Formula & Case & Theory & Remark & Result \\
\hline
CH3CHO adsorbed on Ir(100) & - & detailed balance with unit sticking on r²SCAN+rVV10//rev-vdW-DF2 & the same calculation in rev-vdW-DF2 missed its lab check on binding energies; some starts fell apart, so it may be short-lived & log10 of the desorption rate constant in s⁻¹ at 200 °C 3.3; log10 of the desorption rate constant in s⁻¹ at 300 °C 5.7; log10 of the desorption rate constant in s⁻¹ at 400 °C 7.5 \\
BH₂I on Mo(111) & - & detailed balance with unit sticking on r²SCAN+rVV10//rev-vdW-DF2 & the same calculation in rev-vdW-DF2 missed its lab check on binding energies; some starts fell apart, so it may be short-lived & log10 of the desorption rate constant in s⁻¹ at 200 °C 8.3; log10 of the desorption rate constant in s⁻¹ at 300 °C 9.4; log10 of the desorption rate constant in s⁻¹ at 400 °C 10.2 \\
CH₃CH₂CHCH₂ on Rh(100) & - & detailed balance with unit sticking on rev-vdW-DF2 & this method missed its lab check on binding energies & log10 of the desorption rate constant in s⁻¹ at 200 °C 1.1; log10 of the desorption rate constant in s⁻¹ at 300 °C 3.9; log10 of the desorption rate constant in s⁻¹ at 400 °C 5.8 \\
Al(acac)Cl2 adsorbed on Al-terminated NiAl(100) & acac: acetylacetonate & detailed balance with unit sticking on optB88-vdW//rev-vdW-DF2 & the same calculation in rev-vdW-DF2 missed its lab check on binding energies; an adsorbate has partly split & log10 of the desorption rate constant in s⁻¹ at 200 °C -19.5; log10 of the desorption rate constant in s⁻¹ at 300 °C -12.6; log10 of the desorption rate constant in s⁻¹ at 400 °C -7.9 \\
Al(iPr-amd)(C2H5)2 adsorbed on Al/Cu-terminated η2-CuAl(001) (axes b < c < a) & iPr-amd: N,N'-diisopropylacetamidinate & detailed balance with unit sticking on optB88-vdW//rev-vdW-DF2 & the same calculation in rev-vdW-DF2 missed its lab check on binding energies; some starts fell apart, so it may be short-lived & log10 of the desorption rate constant in s⁻¹ at 200 °C 6.9; log10 of the desorption rate constant in s⁻¹ at 300 °C 9.6; log10 of the desorption rate constant in s⁻¹ at 400 °C 11.5 \\
HfF₄* on Hf/N-terminated HfN(100) & - & detailed balance with unit sticking on rev-vdW-DF2 & this method missed its lab check on binding energies & log10 of the desorption rate constant in s⁻¹ at 200 °C -16.5; log10 of the desorption rate constant in s⁻¹ at 300 °C -10.6; log10 of the desorption rate constant in s⁻¹ at 400 °C -6.6 \\
Al(N(CH3)2)2I adsorbed on Al-terminated D023-ZrAl3(110) & - & detailed balance with unit sticking on rev-vdW-DF2 & this method missed its lab check on binding energies; some starts fell apart, so it may be short-lived & log10 of the desorption rate constant in s⁻¹ at 200 °C -12.0; log10 of the desorption rate constant in s⁻¹ at 300 °C -6.5; log10 of the desorption rate constant in s⁻¹ at 400 °C -2.6 \\
cyclo[CH(CH3)CH2CH2CH2CH2] adsorbed on Si-terminated HfSi(210) (axes b < c < a) & - & detailed balance with unit sticking on r²SCAN+rVV10//rev-vdW-DF2 & the same calculation in rev-vdW-DF2 missed its lab check on binding energies & log10 of the desorption rate constant in s⁻¹ at 200 °C 9.8; log10 of the desorption rate constant in s⁻¹ at 300 °C 11.0; log10 of the desorption rate constant in s⁻¹ at 400 °C 11.8 \\
cyclo[C(CH₂)CHCHCHCH] adsorbate on Si-terminated ZrSi₂(021), Miller indices for c < a < b & - & detailed balance with unit sticking on rev-vdW-DF2 & this method missed its lab check on binding energies & log10 of the desorption rate constant in s⁻¹ at 200 °C -6.4; log10 of the desorption rate constant in s⁻¹ at 300 °C -2.2; log10 of the desorption rate constant in s⁻¹ at 400 °C 0.8 \\
MoBr₄ adspecies on the Si termination of Mo₅Si₃(110) & - & detailed balance with unit sticking on RPBE//rev-vdW-DF2 & the same calculation in rev-vdW-DF2 missed its lab check on binding energies; some starts fell apart, so it may be short-lived & log10 of the desorption rate constant in s⁻¹ at 200 °C 3.8; log10 of the desorption rate constant in s⁻¹ at 300 °C 6.2; log10 of the desorption rate constant in s⁻¹ at 400 °C 7.9 \\
Zn(C₂H₅)₂ on Pt(111) & - & detailed balance with unit sticking on rev-vdW-DF2 & this method missed its lab check on binding energies; some starts fell apart, so it may be short-lived & log10 of the desorption rate constant in s⁻¹ at 200 °C 0.2; log10 of the desorption rate constant in s⁻¹ at 300 °C 2.9; log10 of the desorption rate constant in s⁻¹ at 400 °C 4.8 \\
[Al(N(CH₃)₂)2(Me-amd)] adsorbed on a (110)-oriented RhAl substrate with a mixed Al/Rh terminating layer & Me-amd: N,N'-dimethylacetamidinate & detailed balance with unit sticking on optB88-vdW//rev-vdW-DF2 & the same calculation in rev-vdW-DF2 missed its lab check on binding energies & log10 of the desorption rate constant in s⁻¹ at 300 °C -0.2 \\